Simulation summary

rhombohedral Zr3KF13 (R-3m, rhombohedral)
functional: HSE06 hybrid DFT
calculated minimum direct band gap: 7.78 eV

K6MnGa3O8(OH)4F2 (P1)
functional: HSE06 hybrid DFT
calculated minimum direct band gap: 2.02 eV
calculated electronic band gap Eg with SOC included: 1.93 eV

trigonal ordered In0.5Al0.5S (P3m1, trigonal)
functional: HSE06 hybrid DFT
calculated minimum direct band gap: 2.17 eV

Ca3ZnCoO6 (R-3c)
functional: r²SCAN+U
calculated minimum direct band gap: 1.60 eV